{"formula": "am-InGaZnO4", "case": "O atom (bonded to 2 Ga and 2 Zn at 1.96 to 2.09 Å), quenched structure 6, no defects", "xc": "r2SCAN with semicore states", "remark": "such values missed their lab check; a learned potential made the glass", "quadrupole coupling C_Q of ¹⁷O [MHz]": 4.00}
{"formula": "amorphous In-Ga-Zn-O (In:Ga:Zn = 1:1:2)", "case": "O atom (bonded to 1 Ga and 2 Zn; 3.81 Å from the defect) at an O vacancy holding two H (charge 0; as two H on metals; the missing O was bonded to 2 In and 2 Zn; nearest metals Zn at 2.1 Å, Zn at 2.2 Å, In at 2.2 Å, In at 2.5 Å and Zn at 3.5 Å)", "xc": "LAK on r2SCAN geometries", "remark": "such values missed their lab check; a learned potential made the glass", "quadrupole coupling C_Q of ¹⁷O [MHz]": 4.20}
{"formula": "am-Ga2O3", "case": "O atom (bonded to 3 Ga; 3.92 Å from the defect) at interstitial H (charge -1; as H on metal; nearest metals Ga at 1.6 Å, Ga at 1.7 Å, Ga at 2.5 Å, Ga at 2.6 Å and Ga at 3.2 Å)", "xc": "HSE06 on r2SCAN geometries", "remark": "such values missed their lab check; a learned potential made the glass; usually not the lowest form at this charge", "quadrupole coupling C_Q of ¹⁷O [MHz]": 5.81}
{"formula": "amorphous In-Ga-Zn-O (In:Ga:Zn = 4:1:1)", "case": "O atom (bonded to 4 In; 3.74 Å from the defect) at interstitial H (charge -1; as H on metal; nearest metals In at 1.9 Å, In at 2.0 Å, Ga at 2.8 Å, In at 3.0 Å and In at 3.1 Å)", "xc": "r2SCAN meta-GGA", "remark": "such values missed their lab check; a learned potential made the glass; usually not the lowest form at this charge", "quadrupole coupling C_Q of ¹⁷O [MHz]": -2.86, "field-gradient asymmetry η": 0.56}
{"formula": "In-Ga-O in the amorphous phase (In:Ga at. ratio 3:1)", "case": "O atom (bonded to 3 In at 2.03 to 2.10 Å), quenched structure 1, no defects", "xc": "LAK on r2SCAN geometries", "remark": "such values missed their lab check; a learned potential made the glass", "quadrupole coupling C_Q of ¹⁷O [MHz]": 3.09}
{"formula": "amorphous In-Ga-Zn-O (In:Ga:Zn = 2:1:2)", "case": "O atom (bonded to 1 In and 3 Zn; 3.98 Å from the defect) at interstitial H (charge -1; as H on metal; nearest metals Zn at 1.6 Å, In at 2.1 Å, Zn at 2.5 Å, Ga at 2.5 Å and Zn at 3.2 Å)", "xc": "HSE06 on r2SCAN geometries", "remark": "such values missed their lab check; a learned potential made the glass; usually not the lowest form at this charge; includes a lasting rearrangement of the glass", "quadrupole coupling C_Q of ¹⁷O [MHz]": 2.03}
{"formula": "amorphous In-Ga-Zn-O (In:Ga:Zn = 10:1:1)", "case": "O atom (bonded to 3 In at 2.04 to 2.17 Å), quenched structure 4, no defects", "xc": "LAK on r2SCAN geometries", "remark": "such values missed their lab check; a learned potential made the glass", "quadrupole coupling C_Q of ¹⁷O [MHz]": 4.78}
{"formula": "amorphous In-Ga-Zn-O (In:Ga:Zn = 2:2:1)", "case": "O atom (bonded to 2 In and 1 Ga at 1.89 to 2.09 Å), quenched structure 6, no defects", "xc": "r2SCAN with semicore states", "remark": "such values missed their lab check; a learned potential made the glass", "quadrupole coupling C_Q of ¹⁷O [MHz]": 4.72}
{"formula": "amorphous In-Ga-Zn oxide (In:Ga:Zn = 5:1:3)", "case": "O atom (bonded to 2 In and 2 Zn; 3.10 Å from the defect) (the higher in coupling of 2 such) at an O vacancy (charge 0; the missing O was bonded to 3 In and 1 Zn; nearest metals Zn at 1.6 Å, In at 2.0 Å, In at 2.2 Å, In at 2.4 Å and In at 3.6 Å)", "xc": "LAK on r2SCAN geometries", "remark": "such values missed their lab check; a learned potential made the glass; it may ionize in a larger cell; the sign means little, as η is near 1", "quadrupole coupling C_Q of ¹⁷O [MHz]": 2.08}
{"formula": "amorphous In-Ga-Zn-O (In:Ga:Zn = 1:2:1)", "case": "O atom (bonded to 1 In, 1 Ga and 1 Zn; 2.84 Å from the defect) at an O vacancy (charge +2; the missing O was bonded to 2 Ga and 1 Zn; nearest metals Zn at 2.1 Å, Ga at 2.7 Å, Ga at 2.9 Å, Ga at 3.3 Å and Ga at 3.3 Å)", "xc": "LAK on r2SCAN geometries", "remark": "such values missed their lab check; a learned potential made the glass; includes a lasting rearrangement of the glass", "quadrupole coupling C_Q of ¹⁷O [MHz]": 4.93}
{"formula": "amorphous In-Ga-Zn-O (In:Ga:Zn = 2:1:1)", "case": "O atom (bonded to 1 Ga and 2 Zn at 1.81 to 1.91 Å), quenched structure 7, no defects", "xc": "HSE06 on r2SCAN geometries", "remark": "such values missed their lab check; a learned potential made the glass", "quadrupole coupling C_Q of ¹⁷O [MHz]": 4.89}
{"formula": "Ga-Zn-O in the amorphous phase (Ga:Zn at. ratio 1:5)", "case": "O atom (bonded to 1 Ga and 3 Zn; 3.22 Å from the defect) at an O vacancy holding two H (charge +2; as one H on metal and a hydroxyl; the missing O was bonded to 4 Zn; nearest metals Zn at 2.1 Å, Zn at 2.2 Å, Zn at 2.3 Å, Zn at 2.8 Å and Zn at 3.7 Å)", "xc": "LAK on r2SCAN geometries", "remark": "such values missed their lab check; a learned potential made the glass", "quadrupole coupling C_Q of ¹⁷O [MHz]": -2.65}
{"formula": "amorphous In-Ga-Zn-O (In:Ga:Zn = 3:1:1)", "case": "O atom (bonded to 3 In and 1 Zn; 3.36 Å from the defect) at an O vacancy (charge +2; the missing O was bonded to 2 In and 2 Zn; nearest metals In at 2.0 Å, Zn at 2.3 Å, Zn at 2.3 Å, In at 3.0 Å and Zn at 3.4 Å)", "xc": "r2SCAN meta-GGA", "remark": "such values missed their lab check; a learned potential made the glass; includes a lasting rearrangement of the glass", "quadrupole coupling C_Q of ¹⁷O [MHz]": -2.41, "field-gradient asymmetry η": 0.05}
{"formula": "amorphous In-Ga-Zn oxide (In:Ga:Zn = 3:1:2)", "case": "O atom (bonded to 3 In and 1 Ga; 3.62 Å from the defect) at an O vacancy holding one H (charge +1; as H on metal; the missing O was bonded to 3 In; nearest metals In at 2.0 Å, In at 2.3 Å, In at 2.5 Å, Zn at 3.6 Å and In at 3.7 Å)", "xc": "LAK on r2SCAN geometries", "remark": "such values missed their lab check; a learned potential made the glass", "quadrupole coupling C_Q of ¹⁷O [MHz]": 2.63}
{"formula": "amorphous In-Ga-Zn-O (In:Ga:Zn = 1:3:2)", "case": "O atom (bonded to 4 Zn; 3.80 Å from the defect) at interstitial H (charge +1; as a hydroxyl; nearest metals Ga at 2.5 Å, Zn at 2.6 Å, Zn at 2.6 Å, Zn at 2.7 Å and Zn at 2.7 Å)", "xc": "LAK on r2SCAN geometries", "remark": "such values missed their lab check; a learned potential made the glass", "quadrupole coupling C_Q of ¹⁷O [MHz]": -1.88}
{"formula": "amorphous In-Ga-Zn oxide (In:Ga:Zn = 4:2:3)", "case": "O atom (bonded to 1 In, 1 Ga and 1 Zn; 3.34 Å from the defect) (the higher in coupling of 2 such) at an O vacancy holding one H (charge -1; as H on metal; the missing O was bonded to 2 In and 2 Zn; nearest metals In at 2.1 Å, Zn at 2.2 Å, Zn at 2.3 Å, In at 2.4 Å and In at 2.8 Å)", "xc": "r2SCAN meta-GGA", "remark": "such values missed their lab check; a learned potential made the glass; it may ionize in a larger cell; metals trap two of the electrons, and in HSE06 such forms are almost never as stable as charge +1", "quadrupole coupling C_Q of ¹⁷O [MHz]": 5.35, "field-gradient asymmetry η": 0.50}
{"formula": "amorphous In-Ga oxide (In:Ga = 1:2)", "case": "O atom (bonded to 2 In and 1 Ga; 3.89 Å from the defect) at an O vacancy (charge +2; the missing O was bonded to 2 In and 1 Ga; nearest metals Ga at 2.1 Å, In at 2.4 Å, In at 2.7 Å, Ga at 3.0 Å and Ga at 3.4 Å)", "xc": "LAK on r2SCAN geometries", "remark": "such values missed their lab check; a learned potential made the glass", "quadrupole coupling C_Q of ¹⁷O [MHz]": -4.75}
{"formula": "In-Zn-O in the amorphous phase (In:Zn at. ratio 1:3)", "case": "O atom (neighbours Zn at 1.93 Å (which has 4 O), Zn at 1.98 Å (4 O), Zn at 2.05 Å (4 O), In at 2.22 Å (6 O); 2.14 Å from the defect) at an O vacancy (charge +2; the missing O was bonded to 3 In and 1 Zn; nearest metals Zn at 1.7 Å, In at 2.6 Å, In at 2.7 Å, In at 2.8 Å and Zn at 3.2 Å)", "xc": "LAK on r2SCAN geometries", "remark": "such values missed their lab check; a learned potential made the glass; includes a lasting rearrangement of the glass", "quadrupole coupling C_Q of ¹⁷O [MHz]": 2.02, "field-gradient asymmetry η": 0.47}
{"formula": "amorphous In-Zn oxide (In:Zn = 2:1)", "case": "O atom (bonded to 3 In and 1 Zn at 1.95 to 2.55 Å), defect-free, quenched sample 2", "xc": "HSE06 on r2SCAN geometries", "remark": "such values missed their lab check; a learned potential made the glass", "quadrupole coupling C_Q of ¹⁷O [MHz]": 2.63}
{"formula": "amorphous In-Zn oxide (In:Zn = 1:1)", "case": "O atom (bonded to 2 In and 2 Zn; 3.21 Å from the defect) at interstitial H (charge -1; as a hydroxyl; nearest metals Zn at 2.5 Å, Zn at 2.6 Å, Zn at 2.7 Å, In at 2.8 Å and Zn at 3.0 Å)", "xc": "r2SCAN meta-GGA", "remark": "such values missed their lab check; a learned potential made the glass; it may ionize in a larger cell; metals trap two of the electrons, and in HSE06 such forms are almost never as stable as charge +1; includes a lasting rearrangement of the glass", "quadrupole coupling C_Q of ¹⁷O [MHz]": 3.70, "field-gradient asymmetry η": 0.48}
{"formula": "am-In2O3", "case": "O atom (bonded to 3 In; to 4 In without the defect; 2.78 Å from the defect) at an O vacancy holding two H (charge +2; as one H on metal and a hydroxyl; the missing O was bonded to 4 In; nearest metals In at 1.9 Å, In at 2.2 Å, In at 2.3 Å, In at 2.5 Å and In at 3.7 Å)", "xc": "LAK on r2SCAN geometries", "remark": "such values missed their lab check; a learned potential made the glass; the sign means little, as η is near 1", "quadrupole coupling C_Q of ¹⁷O [MHz]": -3.56}
{"formula": "amorphous In-Ga-Zn-O (In:Ga:Zn = 2:1:3)", "case": "O atom (bonded to 4 In; 3.76 Å from the defect) at an O vacancy holding two H (charge 0; as two H on metals; the missing O was bonded to 1 In and 2 Zn; nearest metals Zn at 2.2 Å, In at 2.2 Å, Zn at 2.4 Å, In at 2.9 Å and Zn at 3.2 Å)", "xc": "LAK on r2SCAN geometries", "remark": "such values missed their lab check; a learned potential made the glass", "quadrupole coupling C_Q of ¹⁷O [MHz]": -1.74}